{"formula": "gas-phase abstraction Pt(MeCp)(CH3)3 + CF3 → Pt(cyclo[C(CH2)CHCHCHCH])(CH3)3 + CHF3", "xc": "ωB97X-D3(BJ)", "partial atomic charge (Hirshfeld) on Pt in product 1 [e]": 0.49, "C–H internuclear separation for the new bond in the second-listed product [angstrom]": 1.10, "C-H Mayer BO (bond formed, product 2)": 0.99, "partial atomic charge of carbon in the second product (Hirshfeld method) [e]": 0.21}
{"formula": "first intermediate in the aqueous cleavage of the Si-Si bond of Si(SiH3)3-SiH3 (a cluster model of silicon) by water (helped by H3PO4)", "case": "3 further explicit waters, etchant at 1 mol/L, associative path; at this point: adduct", "xc": "ωB97M-V/SMD//B3LYP-D4", "Si-Si Wiberg bond order (bond to the leaving group)": 0.48, "IAO partial charge of the central Si [e]": 0.32, "IAO partial charge of the leaving silicon atom [e]": -0.02, "Wiberg bond order (WBO) of the new silicon–oxygen bond": 0.45}
{"formula": "a-GaZnO (Ga:Zn = 1:1)", "case": "O atom (neighbours Ga at 1.86 Å (which has 4 O), Ga at 1.88 Å (4 O), Zn at 2.04 Å (4 O); 3.5 Å from the defect) at an O vacancy (charge 0; the missing O was bonded to 2 Ga and 1 Zn; nearest metals Ga at 1.2 Å, Ga at 1.7 Å, Zn at 2.7 Å, Ga at 3.1 Å and Zn at 3.3 Å), broadened by 1 eV, energy scale aligned to the experimental peak of ZnO", "xc": "r²SCAN with half a core hole", "remark": "such values missed their lab check; a learned potential made the glass", "leading-edge position of the O K-edge XAS at σ_abs = 0.25 Mb [eV]": 532.75, "normalized first moment of the O K-edge XAS spectrum over 528–548 eV [eV]": 538.74, "X-ray absorption peak energy Ep (O K edge, 1st of 3 peaks) [eV]": 535.3, "hν at the 2nd of 3 O K-edge absorption maxima [eV]": 537.1, "O K-edge XANES peak position (peak 3 of 3) [eV]": 540.5}
{"formula": "IrO₂", "sg": "P4₂/mnm", "case": "rutile type, tensile loading in the [110] direction, transverse and shear stresses relaxed", "xc": "r2SCAN meta-GGA", "remark": "past the first instability in r2SCAN", "true stress σ at a tensile strain of 15% [GPa]": 38.8, "true stress σ at a tensile strain of 16.3% [GPa]": 39.0, "true stress σ at a tensile strain of 17.5% [GPa]": 38.8, "true stress σ at a tensile strain of 18.8% [GPa]": 37.4, "true stress σ at a tensile strain of 20% [GPa]": 34.8}